Simulation summary

We ran r2SCAN+rVV10 on Cs2CeAc2S6 (C2/m) and found that its per-atom electron population of the occupied Cs(5p) states is 6.0, its mean energy of the filled cesium 5p states measured from the valence band edge is -7.44 eV, its per-atom electron population of the occupied Ce(5d) states is 2.1, its per-atom electron population of the occupied Ce(4f) states is 1.0, its mean energy of the filled cerium 4f states measured from the valence band edge is -0.43 eV and its per-atom electron population of the occupied Ac(6d) states is 1.7. We ran DFT (r2SCAN) on Hf3Ni7Si4 (C2/m) and found that its per-atom electron population of the occupied Hf(5d) states is 3.2, its E_F-referenced center of mass of the occupied Hf 5d partial DOS is -3.01 eV, its per-atom electron population of the occupied Ni(3d) states is 8.8, its E_F-referenced center of mass of the occupied Ni 3d partial DOS is -2.47 eV, its per-atom electron population of the occupied Si(3p) states is 3.2 and its E_F-referenced center of mass of the occupied Si 3p partial DOS is -4.09 eV. When monoclinic CsInS2 (C2/c, #15) is calculated with r2SCAN+rVV10, the per-atom electron population of the occupied Cs(5p) states is 6.0, the mean energy of the filled cesium 5p states measured from the valence band edge is -7.30 eV, the per-atom electron population of the occupied In(5s) states is 0.9, the mean energy of the filled indium 5s states measured from the valence band edge is -5.60 eV, the per-atom electron population of the occupied In(5p) states is 1.6 and the per-atom electron population of the occupied S(3p) states is 4.9. We ran DFT (r2SCAN) on CaYCu2 (Fm-3m) and found that its per-atom electron population of the occupied Y(4d) states is 2.5, its E_F-referenced center of mass of the occupied Y 4d partial DOS is -1.74 eV, its per-atom electron population of the occupied Cu(3d) states is 9.8 and its E_F-referenced center of mass of the occupied Cu 3d partial DOS is -2.99 eV. We ran DFT (r2SCAN) on hexagonal LiTbGe (P-62m, #189) and found that its per-atom electron population of the occupied Tb(5d) states is 2.1, its E_F-referenced center of mass of the occupied Tb 5d partial DOS is -2.00 eV, its per-atom electron population of the occupied Ge(4s) states is 1.4, its E_F-referenced center of mass of the occupied Ge 4s partial DOS is -7.98 eV, its per-atom electron population of the occupied Ge(4p) states is 3.5 and its E_F-referenced center of mass of the occupied Ge 4p partial DOS is -1.68 eV. When orthorhombic PdZn2In (Cmcm, #63) is calculated with DFT (r2SCAN), the per-atom electron population of the occupied Pd(4d) states is 9.5, the E_F-referenced center of mass of the occupied Pd 4d partial DOS is -3.52 eV, the per-atom electron population of the occupied Zn(3d) states is 10, the E_F-referenced center of mass of the occupied Zn 3d partial DOS is -7.45 eV, the per-atom electron population of the occupied In(5s) states is 1.4 and the E_F-referenced center of mass of the occupied In 5s partial DOS is -5.67 eV. When triclinic C6H6As2Cl4N2 (P-1, #2) is calculated with r2SCAN+rVV10, the per-atom electron population of the occupied C(2p) states is 2.8, the mean energy of the filled carbon 2p states measured from the valence band edge is -4.67 eV, the per-atom electron population of the occupied H(1s) states is 0.7, the mean energy of the filled hydrogen 1s states measured from the valence band edge is -5.09 eV, the per-atom electron population of the occupied As(4s) states is 1.7 and the mean energy of the filled arsenic 4s states measured from the valence band edge is -8.91 eV. When trigonal KTlF4 (P31, #144) is calculated with DFT (r2SCAN), the per-atom electron population of the occupied K(3p) states is 6.0, the mean energy of the filled potassium 3p states measured from the valence band edge is -9.05 eV, the per-atom electron population of the occupied Tl(6s) states is 0.6, the mean energy of the filled thallium 6s states measured from the valence band edge is -4.27 eV, the per-atom electron population of the occupied Tl(6p) states is 0.5 and the mean energy of the filled thallium 6p states measured from the valence band edge is -2.14 eV. When orthorhombic ScZrSe2 (Imm2, #44) is calculated with DFT (r2SCAN), the per-atom electron population of the occupied Sc(3d) states is 1.9, the E_F-referenced center of mass of the occupied Sc 3d partial DOS is -2.54 eV, the per-atom electron population of the occupied Zr(4d) states is 3.1, the E_F-referenced center of mass of the occupied Zr 4d partial DOS is -2.60 eV, the per-atom electron population of the occupied Se(4p) states is 4.6 and the E_F-referenced center of mass of the occupied Se 4p partial DOS is -4.61 eV. When trigonal TlCaAsI6 (P312, #149) is calculated with r2SCAN+rVV10, the per-atom electron population of the occupied Tl(6s) states is 2.0, the mean energy of the filled thallium 6s states measured from the valence band edge is -4.03 eV, the per-atom electron population of the occupied Tl(6p) states is 1.0, the per-atom electron population of the occupied As(4s) states is 2.0, the mean energy of the filled arsenic 4s states measured from the valence band edge is -10.23 eV and the per-atom electron population of the occupied As(4p) states is 2.7. We ran DFT (r2SCAN) on Sc2Rh12Si7 (P-3) and found that its per-atom electron population of the occupied Sc(3d) states is 1.7, its E_F-referenced center of mass of the occupied Sc 3d partial DOS is -2.29 eV, its per-atom electron population of the occupied Rh(4d) states is 8.4, its E_F-referenced center of mass of the occupied Rh 4d partial DOS is -2.99 eV, its per-atom electron population of the occupied Si(3p) states is 2.7 and its E_F-referenced center of mass of the occupied Si 3p partial DOS is -4.23 eV. When rhombohedral Ba4ZrTi3O12 (R-3m, #166) is calculated with DFT (r2SCAN), the per-atom electron population of the occupied O(2p) states is 5.1 and the mean energy of the filled oxygen 2p states measured from the valence band edge is -2.11 eV. We ran r2SCAN+rVV10 on monoclinic K3Ta2AsSe11 (Cc, #9) and found that its per-atom electron population of the occupied K(3p) states is 6.0, its mean energy of the filled potassium 3p states measured from the valence band edge is -13.44 eV, its per-atom electron population of the occupied Ta(5d) states is 3.8, its per-atom electron population of the occupied As(4s) states is 1.8, its mean energy of the filled arsenic 4s states measured from the valence band edge is -10.54 eV and its per-atom electron population of the occupied As(4p) states is 3.0. We ran DFT (r2SCAN) on tetragonal Ca2Ag3GaSn4 (P-4m2, #115) and found that its per-atom electron population of the occupied Ag(4d) states is 9.8, its E_F-referenced center of mass of the occupied Ag 4d partial DOS is -5.43 eV, its per-atom electron population of the occupied Ga(4s) states is 1.2, its E_F-referenced center of mass of the occupied Ga 4s partial DOS is -6.77 eV, its per-atom electron population of the occupied Ga(4p) states is 2.3 and its E_F-referenced center of mass of the occupied Ga 4p partial DOS is -3.90 eV. When tetragonal LaIrIn5 (P4/mmm, #123) is calculated with DFT (r2SCAN), the per-atom electron population of the occupied La(5d) states is 2.5, the E_F-referenced center of mass of the occupied La 5d partial DOS is -2.42 eV, the per-atom electron population of the occupied La(4f) states is 0.2, the E_F-referenced center of mass of the occupied La 4f partial DOS is -1.26 eV, the per-atom electron population of the occupied Ir(5d) states is 8.1 and the E_F-referenced center of mass of the occupied Ir 5d partial DOS is -2.60 eV. When tetragonal HfTi5In2 (I4/mmm, #139) is calculated with DFT (r2SCAN), the per-atom electron population of the occupied Hf(5d) states is 3.2, the E_F-referenced center of mass of the occupied Hf 5d partial DOS is -1.29 eV, the per-atom electron population of the occupied Ti(3d) states is 2.9, the E_F-referenced center of mass of the occupied Ti 3d partial DOS is -1.09 eV, the per-atom electron population of the occupied In(5s) states is 1.2 and the E_F-referenced center of mass of the occupied In 5s partial DOS is -6.01 eV. When tetragonal Ba2Pt4AgSn3 (P-4m2, #115) is calculated with DFT (r2SCAN), the per-atom electron population of the occupied Ba(5p) states is 6.0, the E_F-referenced center of mass of the occupied Ba 5p partial DOS is -13.41 eV, the per-atom electron population of the occupied Pt(5d) states is 9.2, the E_F-referenced center of mass of the occupied Pt 5d partial DOS is -3.03 eV, the per-atom electron population of the occupied Ag(4d) states is 9.9 and the E_F-referenced center of mass of the occupied Ag 4d partial DOS is -4.53 eV. When hexagonal DyAl3C3 (P63/mmc, #194) is calculated with DFT (r2SCAN), the per-atom electron population of the occupied Dy(5d) states is 2.0, the per-atom electron population of the occupied Al(3p) states is 1.5, the per-atom electron population of the occupied C(2p) states is 3.7 and the mean energy of the filled carbon 2p states measured from the valence band edge is -2.96 eV. We ran r2SCAN+U on orthorhombic RbNp2Br11 (Ibam, #72) and found that its per-atom electron population of the occupied Rb(4p) states is 6.0, its mean energy of the filled rubidium 4p states measured from the valence band edge is -9.81 eV, its per-atom electron population of the occupied Np(6d) states is 2.4, its per-atom electron population of the occupied Np(5f) states is 3.8, its mean energy of the filled neptunium 5f states measured from the valence band edge is -1.37 eV and its per-atom electron population of the occupied Br(4p) states is 5.2. We ran DFT (r2SCAN) on Ni6PtB3 (P21/m) and found that its per-atom electron population of the occupied Ni(3d) states is 8.8, its E_F-referenced center of mass of the occupied Ni 3d partial DOS is -2.30 eV, its per-atom electron population of the occupied Pt(5d) states is 8.9, its E_F-referenced center of mass of the occupied Pt 5d partial DOS is -3.80 eV, its per-atom electron population of the occupied B(2p) states is 2.7 and its E_F-referenced center of mass of the occupied B 2p partial DOS is -4.83 eV. We ran DFT (r2SCAN) on tetragonal Ti3NiGa2 (P4/mmm, #123) and found that its per-atom electron population of the occupied Ga(4p) states is 2.5 and its E_F-referenced center of mass of the occupied Ga 4p partial DOS is -3.26 eV. We ran DFT (r2SCAN) on Heusler ScCu2Ga and found that its per-atom electron population of the occupied Ga(4p) states is 3.0 and its E_F-referenced center of mass of the occupied Ga 4p partial DOS is -3.03 eV. We ran DFT (r2SCAN) on monoclinic La3Pd8Ga3 (C2/m, #12) and found that its per-atom electron population of the occupied La(5d) states is 2.0, its E_F-referenced center of mass of the occupied La 5d partial DOS is -2.77 eV, its per-atom electron population of the occupied La(4f) states is 0.2, its E_F-referenced center of mass of the occupied La 4f partial DOS is -2.28 eV, its per-atom electron population of the occupied Pd(4d) states is 9.3 and its E_F-referenced center of mass of the occupied Pd 4d partial DOS is -3.17 eV. When La2NI3 (C2/m) is calculated with r2SCAN+rVV10, the per-atom electron population of the occupied La(5d) states is 1.7, the mean energy of the filled lanthanum 5d states measured from the valence band edge is -2.03 eV, the per-atom electron population of the occupied La(4f) states is 0.2, the mean energy of the filled lanthanum 4f states measured from the valence band edge is -0.77 eV, the per-atom electron population of the occupied N(2p) states is 3.9 and the mean energy of the filled nitrogen 2p states measured from the valence band edge is -0.74 eV. When tetragonal LaRhPdSn2 (P4/nmm, #129) is calculated with DFT (r2SCAN), the per-atom electron population of the occupied Pd(4d) states is 9.3, the E_F-referenced center of mass of the occupied Pd 4d partial DOS is -3.56 eV, the per-atom electron population of the occupied Sn(5s) states is 1.3, the E_F-referenced center of mass of the occupied Sn 5s partial DOS is -7.82 eV, the per-atom electron population of the occupied Sn(5p) states is 2.7 and the E_F-referenced center of mass of the occupied Sn 5p partial DOS is -3.06 eV. When monoclinic RbLiBeH4 (P21/m, #11) is calculated with DFT (r2SCAN), the per-atom electron population of the occupied Rb(4p) states is 6.0, the mean energy of the filled rubidium 4p states measured from the valence band edge is -9.50 eV, the per-atom electron population of the occupied H(1s) states is 1.2 and the mean energy of the filled hydrogen 1s states measured from the valence band edge is -1.38 eV. When triclinic SrV3(BO3)4 (P1, #1) is calculated with r2SCAN+U, the per-atom electron population of the occupied V(3d) states is 3.0, the mean energy of the filled vanadium 3d states measured from the valence band edge is -2.91 eV, the per-atom electron population of the occupied B(2p) states is 1.0, the mean energy of the filled boron 2p states measured from the valence band edge is -6.29 eV, the per-atom electron population of the occupied O(2p) states is 5.0 and the mean energy of the filled oxygen 2p states measured from the valence band edge is -4.66 eV. We ran r2SCAN+rVV10 on monoclinic C13H14MnNO3 (C2, #5) and found that its per-atom electron population of the occupied C(2p) states is 2.7, its mean energy of the filled carbon 2p states measured from the valence band edge is -5.19 eV, its per-atom electron population of the occupied O(2p) states is 4.5 and its mean energy of the filled oxygen 2p states measured from the valence band edge is -4.99 eV. When cubic Sc4O3N (Pm-3m, #221) is calculated with DFT (r2SCAN), the per-atom electron population of the occupied Sc(3d) states is 1.6, the E_F-referenced center of mass of the occupied Sc 3d partial DOS is -4.18 eV, the per-atom electron population of the occupied O(2p) states is 5.0, the E_F-referenced center of mass of the occupied O 2p partial DOS is -7.32 eV, the per-atom electron population of the occupied N(2p) states is 4.3 and the E_F-referenced center of mass of the occupied N 2p partial DOS is -4.87 eV. We ran r2SCAN+rVV10 on tetragonal SrPbSnBr6 (P42nm, #102) and found that its per-atom electron population of the occupied Br(4p) states is 5.5 and its mean energy of the filled bromine 4p states measured from the valence band edge is -2.23 eV. When YRhIn4Ga (P4/mmm) is calculated with DFT (r2SCAN), the per-atom electron population of the occupied In(5p) states is 1.9, the E_F-referenced center of mass of the occupied In 5p partial DOS is -3.50 eV, the per-atom electron population of the occupied Ga(4s) states is 1.2, the E_F-referenced center of mass of the occupied Ga 4s partial DOS is -6.20 eV, the per-atom electron population of the occupied Ga(4p) states is 2.1 and the E_F-referenced center of mass of the occupied Ga 4p partial DOS is -3.02 eV. We ran DFT (r2SCAN) on trigonal Ta3VGe2C2 (P3m1, #156) and found that its per-atom electron population of the occupied Ta(5d) states is 4.0, its E_F-referenced center of mass of the occupied Ta 5d partial DOS is -3.86 eV, its per-atom electron population of the occupied V(3d) states is 3.9, its E_F-referenced center of mass of the occupied V 3d partial DOS is -2.61 eV, its per-atom electron population of the occupied Ge(4s) states is 1.4 and its E_F-referenced center of mass of the occupied Ge 4s partial DOS is -9.26 eV.